crystal; case; theory; Ga–O distance to the leaving group [Å]; magnitude of the imaginary vibrational frequency [cm⁻¹]
second saddle point along the reaction path for Ga–O bond rupture by HCl in water-solvated Ga(OH)F(H2O)-OGa(OH)2(H2O) (cluster model for Ga2O3); "3 further explicit waters, etchant at 1 mol/L, its parts already together, a path on which the metal first binds the new group; at this point: Ga-O breaks"; B3LYP-D4/C-PCM; 2.764; 57